Calculated properties

La6Ag2Au (P-3m1) by r²SCAN => occupation n_5d per La atom 2.3, band center ε_5d − EF of occupied La states -1.22 eV, occupation n_4f per La atom 0.1, band center ε_4f − EF of occupied La states -1.03 eV, occupation n_4d per Ag atom 9.7, band center ε_4d − EF of occupied Ag states -5.02 eV
Na2PuSnS4 (P2/m) by r²SCAN => occupation n_6d per Pu atom 2.1, occupation n_5f per Pu atom 5.3, band center ε_5f − EF of occupied Pu states -0.80 eV, occupation n_5s per Sn atom 1.6, band center ε_5s − EF of occupied Sn states -5.92 eV, occupation n_5p per Sn atom 1.7
Gd2SnI2 (P-3m1) by r2SCAN+rVV10 => occupation n_5d per Gd atom 1.9, occupied Gd 5d band center relative to the valence band maximum -2.52 eV, occupation n_4f per Gd atom 7.1, occupied Gd 4f band center relative to the valence band maximum -5.78 eV, occupation n_5s per Sn atom 1.4, occupied Sn 5s band center relative to the valence band maximum -6.88 eV
Sr2SnBiN (P4/mmm) by r2SCAN+rVV10 => occupation n_6p per Bi atom 4.3, band center ε_6p − EF of occupied Bi states -2.08 eV, occupation n_2p per N atom 4.4, band center ε_2p − EF of occupied N states -2.61 eV
CaCuPdF6 (P42nm) by r2SCAN+U => occupation n_3d per Cu atom 9.1, occupied Cu 3d band center relative to the valence band maximum -3.76 eV, occupation n_4d per Pd atom 8.3, occupied Pd 4d band center relative to the valence band maximum -1.83 eV, occupation n_2p per F atom 5.7, occupied F 2p band center relative to the valence band maximum -3.89 eV
Li4Pb3O8 (R-3m) by r²SCAN => occupation n_6s per Pb atom 0.9, occupied Pb 6s band center relative to the valence band maximum -6.65 eV, occupation n_6p per Pb atom 0.9, occupied Pb 6p band center relative to the valence band maximum -3.06 eV, occupation n_2p per O atom 5.0, occupied O 2p band center relative to the valence band maximum -1.70 eV
NaHgNpBr6 (P312) by r2SCAN+U => occupation n_5d per Hg atom 10, occupied Hg 5d band center relative to the valence band maximum -6.48 eV, occupation n_6d per Np atom 1.7, occupation n_5f per Np atom 4.2, occupied Np 5f band center relative to the valence band maximum -0.41 eV, occupation n_4p per Br atom 5.5
ScCoRuSn (F-43m) by r²SCAN => occupation n_5s per Sn atom 1.3, band center ε_5s − EF of occupied Sn states -8.89 eV, occupation n_5p per Sn atom 2.9, band center ε_5p − EF of occupied Sn states -4.13 eV
La3NiSn3Ge2 (P-62m) by r²SCAN => occupation n_5d per La atom 2.2, band center ε_5d − EF of occupied La states -2.51 eV, occupation n_4f per La atom 0.2, band center ε_4f − EF of occupied La states -1.66 eV, occupation n_3d per Ni atom 8.9, band center ε_3d − EF of occupied Ni states -1.78 eV
SrMg4Si2 (P42/mnm) by r²SCAN => occupation n_3p per Si atom 4.3, band center ε_3p − EF of occupied Si states -2.36 eV
RbZr2(PO4)3 (R-3c) by r²SCAN => occupation n_2p per O atom 5.0, occupied O 2p band center relative to the valence band maximum -2.63 eV
CsTiSe2S (P-1) by r2SCAN+rVV10 => occupation n_3p per S atom 4.7, occupied S 3p band center relative to the valence band maximum -2.41 eV
C20H12Ag2O4 (C2/c) by r2SCAN+rVV10 => occupation n_2p per O atom 4.7, occupied O 2p band center relative to the valence band maximum -4.30 eV
IrCuZn2 (Cmmm) by r²SCAN => occupation n_5d per Ir atom 8.5, band center ε_5d − EF of occupied Ir states -2.78 eV, occupation n_3d per Cu atom 9.8, band center ε_3d − EF of occupied Cu states -3.29 eV, occupation n_3d per Zn atom 10, band center ε_3d − EF of occupied Zn states -7.53 eV
Y2ZnIn3 (Pmm2) by r²SCAN => occupation n_5p per In atom 2.4, band center ε_5p − EF of occupied In states -2.80 eV
Sr4Ca3MnO8 (R-3m) by r2SCAN+U => occupation n_3d per Mn atom 5.2, occupied Mn 3d band center relative to the valence band maximum -2.72 eV, occupation n_2p per O atom 5.4, occupied O 2p band center relative to the valence band maximum -1.80 eV
Ba7Bi3N2 (Cmmm) by r2SCAN+rVV10 => occupation n_2p per N atom 4.6, band center ε_2p − EF of occupied N states -1.46 eV
RbHP2O6 (C2/c) by r²SCAN => occupation n_2p per O atom 5.0, occupied O 2p band center relative to the valence band maximum -2.71 eV
La2PuTaN5 (Cmc21) by r²SCAN => occupation n_5f per Pu atom 5.0, occupied Pu 5f band center relative to the valence band maximum -1.14 eV, occupation n_5d per Ta atom 2.7, occupied Ta 5d band center relative to the valence band maximum -4.17 eV, occupation n_2p per N atom 3.9, occupied N 2p band center relative to the valence band maximum -2.96 eV
Ti2Ga3Al3 (Pmmm) by r²SCAN => occupation n_3d per Ti atom 3.2, band center ε_3d − EF of occupied Ti states -2.21 eV, occupation n_4s per Ga atom 1.0, band center ε_4s − EF of occupied Ga states -7.34 eV, occupation n_4p per Ga atom 2.3, band center ε_4p − EF of occupied Ga states -4.40 eV
Sc6CuIn5 (Cmmm) by r²SCAN => occupation n_5p per In atom 2.5, band center ε_5p − EF of occupied In states -2.43 eV
Ba6AlSb2 (P-62m) by r2SCAN+rVV10 => occupation n_5p per Ba atom 6.0, band center ε_5p − EF of occupied Ba states -14.68 eV, occupation n_3p per Al atom 3.5, band center ε_3p − EF of occupied Al states -0.90 eV, occupation n_5s per Sb atom 1.8, band center ε_5s − EF of occupied Sb states -9.12 eV
C11H10N4O (Aea2) by r2SCAN+rVV10 => occupation n_2p per C atom 2.7, occupied C 2p band center relative to the valence band maximum -5.27 eV, occupation n_1s per H atom 0.7, occupied H 1s band center relative to the valence band maximum -6.44 eV, occupation n_2p per O atom 4.7, occupied O 2p band center relative to the valence band maximum -3.24 eV
Ba4PdSI2 (P2/m) by r2SCAN+rVV10 => occupation n_5p per I atom 5.7, band center ε_5p − EF of occupied I states -5.24 eV
SrCaCu2Ga2 (P-3m1) by r²SCAN => occupation n_3d per Cu atom 9.8, band center ε_3d − EF of occupied Cu states -3.00 eV, occupation n_4s per Ga atom 1.6, band center ε_4s − EF of occupied Ga states -6.13 eV, occupation n_4p per Ga atom 2.9, band center ε_4p − EF of occupied Ga states -1.79 eV
La2GaTe (P4/mmm) by r2SCAN+rVV10 => occupation n_5d per La atom 2.2, band center ε_5d − EF of occupied La states -1.86 eV, occupation n_4f per La atom 0.1, band center ε_4f − EF of occupied La states -1.75 eV, occupation n_4s per Ga atom 1.3, band center ε_4s − EF of occupied Ga states -5.39 eV
Ba3Sr2 (R-3m) by r²SCAN => occupation n_5p per Ba atom 6.0, band center ε_5p − EF of occupied Ba states -14.67 eV
Cs4CaCl6 (R-3c) by r2SCAN+rVV10 => occupation n_5p per Cs atom 6.0, occupied Cs 5p band center relative to the valence band maximum -5.83 eV, occupation n_3p per Cl atom 5.8, occupied Cl 3p band center relative to the valence band maximum -0.59 eV
Bi5Sb2O12 (C2/m) by r²SCAN => occupation n_6s per Bi atom 1.8, band center ε_6s − EF of occupied Bi states -11.07 eV, occupation n_6p per Bi atom 1.3, band center ε_6p − EF of occupied Bi states -6.20 eV, occupation n_5s per Sb atom 0.9, band center ε_5s − EF of occupied Sb states -10.71 eV
Ca4Ru6O19 (I23) by r²SCAN => occupation n_4d per Ru atom 5.6, occupied Ru 4d band center relative to the valence band maximum -4.42 eV, occupation n_2p per O atom 4.9, occupied O 2p band center relative to the valence band maximum -3.43 eV
LiBi2RuO6 (P21/c) by r²SCAN => occupation n_6s per Bi atom 1.8, occupied Bi 6s band center relative to the valence band maximum -8.92 eV, occupation n_6p per Bi atom 1.3, occupied Bi 6p band center relative to the valence band maximum -4.53 eV, occupation n_4d per Ru atom 5.6, occupied Ru 4d band center relative to the valence band maximum -4.39 eV
La2MgCrO6 (C2/m) by r2SCAN+U => occupation n_5d per La atom 1.1, occupied La 5d band center relative to the valence band maximum -3.09 eV, occupation n_4f per La atom 0.2, occupied La 4f band center relative to the valence band maximum -2.17 eV, occupation n_3d per Cr atom 3.9, occupied Cr 3d band center relative to the valence band maximum -3.10 eV